compound & space group & system & functional & remark & lowest eigenvalue of the saddle-point elastic dipole tensor relative to the orientation-averaged ground state (positive for lattice expansion) [eV] & middle principal value of the elastic dipole difference between the transition state and the orientational average of the ground state, positive for expansion [eV] & largest eigenvalue of ΔP$_{ij}$ = P$_{ij}$(saddle) − ⟨P$_{ij}$(ground state)⟩ averaged over orientations (positive for lattice expansion) [eV] \\
\hline
gallium arsenide & - & vacancy-mediated Se diffusion on the As sublattice, path: the lowest for long-range travel, charge -2 & HSE06 & a rival form or path lies close; the same calculation in r2SCAN missed its lab check & -21.5 & 0.7 & 5.9 \\
indium phosphide & - & diffusion of interstitial Al, path: the lowest for long-range travel, charge +1 & HSE06 & a rival form or path lies close; the same calculation in r2SCAN missed its lab check & -5.4 & -5.4 & 4.5 \\
cubic diamond (carbon) & - & vacancy-mediated Sb diffusion on the C sublattice, path: the lowest for long-range travel, charge -1 & r2SCAN & depends on the cell's size; this method missed its lab check & -28.0 & 29.0 & 49.7 \\
baddeleyite (zirconia) & - & diffusion of interstitial Hf, path: the lowest for long-range travel along one line, charge +2 & PBEsol & a rival form or path lies close; not checked against measurements & 0.9 & 11.9 & 14.3 \\
c-boron nitride & - & diffusion of interstitial Ge, path: the lowest for long-range travel, charge 0 & PBEsol & not checked against measurements & -14.0 & -1.8 & 12.3 \\
magnesium oxide & - & vacancy-mediated F diffusion on the O sublattice, path: the lowest for long-range travel, charge +3 & HSE06 & the pair may not be bound; not checked against measurements & -1.8 & 6.3 & 13.8 \\
wurtzite beryllium oxide & - & diffusion of interstitial Mo, path: the lowest for long-range travel within one plane, charge +2 & HSE06 & the supercell may bias an open shell's anisotropy; not checked against measurements & -8.0 & -3.6 & 7.6 \\
alpha-quartz germanium dioxide & No. 152 & diffusion of interstitial Co, path: the lowest for long-range travel along one line, charge +2 & HSE06 & a rival form or path lies close; the supercell may bias an open shell's anisotropy; not checked against measurements & -3.2 & -2.6 & 2.8 \\
niobium & - & vacancy-mediated Mg diffusion on the Nb sublattice, path: the lowest for long-range travel & r2SCAN & a rival form or path lies close; the same calculation in PBEsol missed its lab check & -5.2 & 1.1 & 2.4 \\
cubic scandium oxide & - & diffusion of interstitial In, path: the lowest for long-range travel, charge +3 & PBEsol & a rival form or path lies close; not checked against measurements & 5.6 & 8.7 & 11.2 \\
hafnium oxide & No. 29 & diffusion of interstitial Co, path: the lowest for long-range travel along one line, charge 0 & PBEsol & the supercell may bias an open shell's anisotropy; not checked against measurements & 0.4 & 4.2 & 13.4 \\
ZrSiO4 & I41/amd & Ge migration by the interstitial mechanism, path: the lowest for long-range travel along one line, charge +4 & PBEsol & depends on the cell's size; a rival form or path lies close; not checked against measurements & -9.7 & -7.3 & 4.7 \\